r²SCAN predicts that a complex of a germanium substitutional on silicon and a tin substitutional on silicon in alpha-quartz SiO$_2$ (charge 0) has a Bader charge of O (one atom 0.8 Å from the defect's centre) of -1.25 e, a Bader charge of O (one atom 2.3 Å from the defect's centre) of -1.46 e, a Bader charge of O (one atom 2.5 Å from the defect's centre) of -1.44 e, a Bader charge of O (one atom 2.8 Å from the defect's centre) of -1.46 e, a Bader charge of O (mean over 2 atoms 3.0 Å from the defect's centre) of -1.44 e and a Bader charge of O (one atom 3.1 Å from the defect's centre) of -1.44 e. r²SCAN gives an O atom (bonded to 4 In; 2.85 Å from the defect) at an O vacancy holding two H (charge 0; as two H on metals; the missing O was bonded to 3 In and 1 Ga; nearest metals Ga at 1.8 Å, In at 2.3 Å, In at 2.7 Å, In at 2.7 Å and In at 3.4 Å) in In-Ga-Zn oxide (amorphous, 3:1:1 metal atomic ratio) (remark: not checked against measurements; a learned potential made the glass; with the core hole its sign may differ) an initial-state O 1s binding-energy shift (relative to its element's mean in the defect-free film) of -0.24 eV and an initial-state O 1s binding-energy shift (relative to the same atom without the defect) of -0.21 eV. r2SCAN + T-matrix and Boltzmann transport gives Nb on Si's site in diamond cubic Si [Fd-3m] (charge -1, 2 unpaired electrons, no free-carrier scattering, 1e20 defects/cm³) (remark: this method missed its lab check on dopants that give free carriers; leaves out scattering by the defect's spin or reorientation) a lattice thermal conductivity at 300 K (with only the defect's mass change) of 88.9 W/(m K) and a lattice thermal conductivity at 300 K (with only the defect's force-constant change) of 91.8 W/(m K). ωB97M-V//ωB97X-D3(BJ) gives gaseous NiCl(NH2) (name: amidochloronickel) a ground-state spin multiplicity of 3. ωB97M-V//ωB97X-D3(BJ) gives gaseous AlHEt (name: ethylhydridoaluminium) an adiabatic ionization energy of 6.38 eV. rev-vdW-DF2//r2SCAN+rVV10 gives RuO4 adsorbed on a full inhibitor layer of trichloro(propyl)silane (bound by Si(nPr)Cl3 → SiC3H7Cl2* + Cl*; 1.7 per nm²) on bare TiN(100) (1.78 nm² cell) (remark: not checked against measurements; its electronic state is in doubt) a molecular adsorption energy (negative if bound) of -5.08 eV. LAK on r2SCAN geometries gives an O atom (bonded to 2 In and 2 Zn at 1.90 to 2.21 Å) in a-InZnO (In:Zn = 1:1) (defect-free, quenched sample 1) (remark: such values missed their lab check; a learned potential made the glass) a quadrupole coupling C_Q of ¹⁷O of 2.54 MHz. r2SCAN+rVV10 gives the removal of one surface atom as HfCl4(g) on surface obtained by adsorbing 5.0 HCl per nm² on bare a-HfO$_2$ (1.20 nm² cell) (remark: not checked against measurements; a rebuilt layer, which a real surface needn't reach; an upper bound; one patch of a glass that a learned potential made) a removal energy (at the easiest site found, with any ligands taken from the surface) of 4.88 eV. r2SCAN+rVV10 predicts that H$_2$O adsorbed on bare tetragonal SrTiO$_3$(001) with SrO termination (coverage 0.83 per nm², intact) (remark: the real surface's reconstruction is left out; at best metastable, as a reacted form is lower in r2SCAN+rVV10) has a net Bader charge on the adsorbate of -0.12 e and a vacuum level shift on adsorption of 0.57 eV. transition-state theory on ωB97M-V//PBE0-D3(BJ) predicts that the gas-phase reaction TaH(NMe2)4 → Ta(NMe2)3 + HNMe2 (remark: not checked against measurements; the saddle lies below the separated products) has a log10 of the high-pressure rate constant in s⁻¹ (200 °C) of -9.8, a log10 of the high-pressure rate constant in s⁻¹ (300 °C) of -5.7 and a log10 of the high-pressure rate constant in s⁻¹ (400 °C) of -2.9. GGA-PBEsol gives polar orthorhombic (Pca21) ZrO2 with Gd on 3.12% of the cation sites, Ga on 3.12% of the cation sites and compensating vacancies on 1.56% of the O sites (stress-free, one quasi-random Zr30GdGaO63 cell) a mean static permittivity (at fixed strain) of 27.8, a static permittivity along the long axis a (at fixed strain) of 22.9, a static permittivity along b (at fixed strain) of 28.9 and a static permittivity along the polar axis c (at fixed strain) of 31.6. GGA-PBEsol predicts that a tin substitutional on cobalt in CoSi$_2$ [Fm$\bar{3}$m] (remark: not checked against measurements) has a formation energy relative to that of Sn's most stable site (extreme Co-rich limit, where a native defect costs no energy) of 1.70 eV, a formation energy relative to that of Sn's most stable site (extreme Si-rich limit, where a native defect costs no energy) of 0.42 eV and a formation energy relative to that of Sn's most stable site (chemical potentials midway between their two extremes) of 1.06 eV. rev-vdW-DF2 gives C$_2$H$_6$* → 2 CH$_3$* on Ir(211) (remark: not checked against measurements) a reaction energy (each species adsorbed separately) of -0.82 eV. PBEsol on r2SCAN geometries gives Rh substituted at the Ru position in non-crystalline Ru$_{37}$Ta$_{37}$N$_{26}$ (mean over sites) (remark: not checked against measurements; a learned potential made the glass; only 2 sites gave a value) a substitution energy (against bulk Rh and bulk Ru) of -0.32 eV. r2SCAN+rVV10//rev-vdW-DF2 gives the reaction Ru(cymene)* → Ru(cyclo[C(CH(CH2)(CH3))CHCHC(CH3)CHCH])* + H* on Ru(10-15) (cymene: p-cymene) (remark: the same calculation in rev-vdW-DF2 missed its lab check) an activation barrier from the adsorbed reactant of 0.46 eV. r²SCAN gives the B20 CoSi(001) / 7 atomic planes of Ti-terminated rock-salt TiN(111) / B20 CoSi(001) junction (listed from the bottom up, matched at 5:12:5 surface cells, strained by up to 2.4%, each crystal's close-packed rows turned from the last one's by 7° then 7°) (remark: an idealized interface) a net Bader charge per area of the lower CoSi of -6.5 e/nm², a net Bader charge per area of the TiN of 12.9 e/nm² and a net Bader charge per area of the upper CoSi of -6.5 e/nm². ωB97M-V//ωB97X-D3(BJ) gives the gas-phase dissociation Te(NH2)(NEtMe)⁺ → Te(NEtMe)⁺ + NH2 (remark: not checked against measurements; a ground state's spin is unsure; spin-contaminated; the ion is at best metastable) a dissociation energy at 0 K of 2.48 eV. G0W0@r2SCAN + r2SCAN relaxation energies predicts that a magnesium substitutional on niobium in rhombohedral LiNbO$_3$ [R3c] (remark: the host's gap is unsure; the carriers probably lie mostly on the host's atoms; not converged with the cell's size; not checked against measurements) has a transition level above valence band (+2/+1) of 0.59 eV. transition-state theory on optB88-vdW//r2SCAN+rVV10 gives the reaction N-H* + IMe → N* and (IMe·H)* (IMe = 1,3-dimethylimidazol-2-ylidene) on amorphous Si3N4 with 4.3 NH2 and 4.3 NH per nm² (1.16 nm² cell, gas at 10 Pa) (remark: r2SCAN+rVV10 missed its lab check on sticking probabilities; its edge-sharing tetrahedra may be unusually reactive; one patch of a glass that a learned potential made; the slab has a lower form) a Arrhenius activation energy of the reaction from the adsorbed state (250 °C) of 0.38 eV, a log10 of the rate constant of the reaction from the adsorbed state in s⁻¹ (250 °C) of 7.7, a log10 of the reverse rate constant in s⁻¹ (250 °C) of 12.8 and a log10 of the forward rate per site in s⁻¹, ignoring the reverse reaction (250 °C) of 4.3. r2SCAN-D4//ωB97X-D3(BJ) predicts that the gas-phase dissociative electron attachment e⁻ + Rh(O2CH)3 → Rh(O2CH)2⁻ + O2CH (remark: not checked against measurements) has a thermochemical threshold energy at 0 K of 1.27 eV. r2SCAN with HSE06 band edges predicts that a lanthanum substitutional on boron in Al$_7$BN$_8$ [Cm] (an ordered alloy) (remark: a further charge may be stable) has a highest stable charge of 1 e. PBE0-D3(BJ)//ωB97X-D3(BJ) gives the gas-phase dissociative ionization e⁻ + TiCl3(acac) → TiCl3 + acac⁺ (rearranged) + 2 e⁻ (acac: acetylacetonato) (remark: not checked against measurements) a thermochemical threshold energy at 0 K of 12.11 eV. r²SCAN gives an O atom (bonded to 2 In and 2 Ga; 3.54 Å from the defect) at an O vacancy holding one H (charge -1; as H on metal; the missing O was bonded to 3 In and 1 Ga; nearest metals In at 2.0 Å, Ga at 2.1 Å, In at 2.2 Å, In at 2.4 Å and Ga at 3.2 Å) in a-InGaO (In:Ga = 1:1) (remark: not checked against measurements; a learned potential made the glass; it may ionize in a larger cell; metals trap two of the electrons, and in HSE06 such forms are almost never as stable as charge +1; without the cell's charged background, about 0.2 eV higher per unit of positive charge; with the core hole its sign may differ) an initial-state O 1s binding-energy shift (relative to its element's mean in the defect-free film) of 0.01 eV and an initial-state O 1s binding-energy shift (relative to the same atom without the defect) of -0.17 eV. optB88-vdW//rev-vdW-DF2 predicts that the reaction TiBr4* + H* → TiBr3* + HBr* on Si/Ti-terminated C54-TiSi2(131) (axes a < b < c) (remark: the same calculation in rev-vdW-DF2 missed its lab check; probably too high; only an estimate, as no saddle converged) has an activation barrier from the separately adsorbed reactants of 1.27 eV. a collision-limit estimate on CCSD(T)//PBE0-D3(BJ) predicts that the gas-phase reaction ZrCp2(NH2)2 → ZrCp2(NH2) + NH2 (remark: not checked against measurements) has a log10 of an upper bound on the high-pressure rate constant in s⁻¹ (200 °C) of -18.7, a log10 of an upper bound on the high-pressure rate constant in s⁻¹ (300 °C) of -12.4 and a log10 of an upper bound on the high-pressure rate constant in s⁻¹ (400 °C) of -7.9. PBE0-D3(BJ)//ωB97X-D3(BJ) predicts that the gas-phase dissociation TaH4 → TaH3 + H (remark: not checked against measurements) has a bond dissociation energy at 0 K of 2.90 eV. ωB97M-V//ωB97X-D3(BJ) gives the gas-phase insertion Ru(CH3)Cp(CO)2 + SiH2 → Ru(SiH2CH3)Cp(CO)2 (remark: this method missed its lab check on transition metals' reaction enthalpies) a reaction enthalpy at 298 K of -349.0 kJ/mol, a Gibbs energy of reaction at 100 °C and 1 bar of -289.1 kJ/mol, a Gibbs energy of reaction at 200 °C and 1 bar of -272.5 kJ/mol, a Gibbs energy of reaction at 300 °C and 1 bar of -255.9 kJ/mol and a Gibbs energy of reaction at 400 °C and 1 bar of -239.4 kJ/mol. LAK on r2SCAN geometries predicts that an O atom (neighbours Ga at 1.80 Å (which has 4 O), In at 2.13 Å (5 O), In at 2.15 Å (5 O); 3.21 Å from the defect) at an O vacancy (charge +1; the missing O was bonded to 3 In and 1 Zn; nearest metals Zn at 1.8 Å, In at 2.1 Å, In at 2.2 Å, In at 2.8 Å and Zn at 3.0 Å) in amorphous In-Ga-Zn oxide (In:Ga:Zn = 5:1:3) (remark: not checked against measurements; a learned potential made the glass; it may ionize in a larger cell; this form is never the stable one in HSE06) has an isotropic ¹⁷O hyperfine coupling of -63.0 MHz, a principal ¹⁷O hyperfine value (smallest in size) of -57.3 MHz, a principal ¹⁷O hyperfine value (middle in size) of -57.6 MHz and a principal ¹⁷O hyperfine value (largest in size) of -74.3 MHz. PBE0-D3(BJ)//ωB97X-D3(BJ) gives the gas-phase dissociative electron attachment e⁻ + Ta(NtBu)H → Ta(NtBu)⁻ + H (remark: not checked against measurements; a ground state's spin is unsure; lacks the spin-orbit correction) a thermochemical threshold energy at 0 K of 2.04 eV. rev-vdW-DF2 on r2SCAN+rVV10 geometries gives the reaction Si-O + NH3 → Si-NH2 + H-O of one molecule with one Si-O bond in Al$_2$SiO$_5$ in the amorphous state (mean over 3 typical bonds) (remark: barely checked against measurements; a learned potential made the glass; probably about 0.2 eV too low, to judge by coupled cluster on molecules; the search is unsure in glasses with a metal; at some sites the attacked bond doesn't fully break; includes the molecule's move from another atom, where it may react more easily; at some sites a higher saddle may lie on the way) an activation barrier (from the molecule's lowest state beside the bond) of 2.45 eV. r²SCAN predicts that hydrogen interstitial (H_i) in amorphous In-Ga oxide with In:Ga = 1:5 (mean over sites) (remark: a learned potential made the glass; not checked against measurements; some of its traps are shallow in r2SCAN, and may ionise in a larger cell) has an energy as a hydroxyl beside two trapped electrons less that as a hydride (charge -1) of -0.24 eV. GGA-PBEsol gives Al,Ti-codoped m-Hf$_{0.5}$Zr$_{0.5}$O$_2$ (P21/c), 12.5% Al and 6.25% Ti per cation site, compensating V_O on 3.12% of O sites (stress-free, one quasi-random Hf13Zr13Al4Ti2O62 cell) (remark: not checked against measurements) a shortest edge of the pseudocubic cell of 5.067 Å, a middle edge of the pseudocubic cell of 5.102 Å and a longest edge of the pseudocubic cell of 5.260 Å.